| formula | space group | system | method | remark | result | measured |
|---|---|---|---|---|---|---|
| monoclinic Mg2GeSiO6 | No. 9 | uniaxial [010] strain of +3.6% | r2SCAN meta-GGA | - | mean atomic volume 11.5 Å3/atom | - |
| orthorhombic InGa2P3 | No. 44 | - | PET-OMat-S (machine-learned potential) | - | Debye temperature from elastic wave velocities 360.9 K | - |
| orthorhombic K2NiAs2O7 | No. 18 | - | PBE+U | - | largest atomic spin magnetic moment 1.800 Bohr magnetons | - |
| rhombohedral In5PAs2Sb2 | No. 160 | - | PET-OMat-S (machine-learned potential) | - | mean atomic volume 31.7 Å3/atom | - |
| cubic SrFe3Ti4O12 | No. 204 | - | r2SCAN meta-GGA | - | largest atomic spin magnetic moment 3.650 Bohr magnetons | - |
| rhombohedral MgZnO2 | No. 166 | uniaxial [0001] strain of +2% | rigid-ion Morse (force field) | - | mean atomic volume 9.4 Å3/atom | - |
| rhombohedral CdZnS2 | No. 166 | - | SevenNet-0 (machine-learned potential) | - | mean atomic volume 18.7 Å3/atom | - |
| rhombohedral NiSnO3 | No. 148 | - | AM05 | doubtful | directionally averaged hole effective mass (harmonic mean) 6.364 m0 | - |
| Mg2ZnO3 | P-3m1 | -1% uniaxial strain along [0001] | DFT (PBEsol) | without LO-TO splitting | highest phonon wavenumber at q = 0 (without LO–TO splitting) 618 cm^-1 | - |
| rhombohedral Al4C3 | R-3m | -1.6% biaxial strain in the (0001) plane | HSE06@PBE | - | theoretical direct band gap 3.020 eV | - |
| tetragonal InCoVF6 | No. 102 | - | PBE+U | - | lattice constant a 5.030 Å; unit cell dimension c 10.12 Å | - |
| beta-LiPb | No. 221 | - | DFT (PBE) | - | E_form -0.28 eV atom⁻¹ | formation enthalpy -61.2 kJ/mol (β-brass type, 298 K) |
| YbNiSb half-Heusler | - | -1.2% equibiaxial strain in (001) | DFT (PBEsol) | - | density of states N(E) averaged over approximately EF ± 0.2 eV 0.993 states/eV per atom; ⟨vF⟩ 3.096 10⁵ m/s; E_strained − E_unstrained 3.695 meV per atom; average in-plane normal stress (+ tensile, − compressive) -2.437 GPa | - |
| cubic Cu2NiAg | No. 216 | - | DFT (PBEsol) | - | density of states N(E) averaged over approximately EF ± 0.2 eV 0.470 states/eV per atom; ⟨vF⟩ 5.680 10⁵ m/s | - |
| Nb2MnSi6 | C222 | - | r2SCAN meta-GGA | - | density of states N(E) averaged over approximately EF ± 0.2 eV 0.240 states/eV per atom; spin polarisation of the electronic states near the Fermi level -40.47 %; largest atomic spin magnetic moment 1.807 Bohr magnetons | - |
| trigonal MgGeN2 | No. 156 | under 2 GPa | DFT (PBEsol) | without LO-TO splitting | highest phonon wavenumber at q = 0 (without LO–TO splitting) 826 cm^-1 | - |
| trigonal Mg3SeTe2 | No. 156 | - | DFT (PBEsol) | - | B0 39 GPa | - |
| MgZn5S6 | Cm | at 2 GPa | DFT (PBE) | - | average electron effective mass 0.19 m0 | - |
| monoclinic Ga3InBi4 | No. 8 | - | r2SCAN+D3(BJ) | doubtful | density of states N(E) averaged over approximately EF ± 0.2 eV 0.052 states/eV per atom | - |
| TaNbW5Mo | R3m | -0.8% biaxial strain in the (0001) plane | DFT (PBEsol) | doubtful | density of states N(E) averaged over approximately EF ± 0.2 eV 0.382 states/eV per atom | - |
| rhombohedral Fe4SnSi3 | No. 146 | - | PET-OMat-S (machine-learned potential) | - | min. optical phonon freq. at Γ (imag. as negative) 141.8 cm^-1 | - |
| HfNb4N5 | I4/mmm | -0.75% uniaxial strain along [001] | DFT (PBE) | - | density of states N(E) averaged over approximately EF ± 0.2 eV 0.384 states/eV per atom; E_strained − E_unstrained 1.074 meV per atom; uniaxial stress σ (positive in tension) -3.854 GPa | - |
| In4TeSe2S | Fmm2 | -1% biaxial strain in the (001) plane | PET-OMAD-S (machine-learned potential) | - | E_strained − E_unstrained 1.132 meV per atom; average in-plane normal stress (+ tensile, − compressive) -0.670 GPa | - |
| trigonal Ge3C | No. 156 | - | GFN1-xTB (tight binding) | - | mean atomic volume 18.6 Å3/atom | - |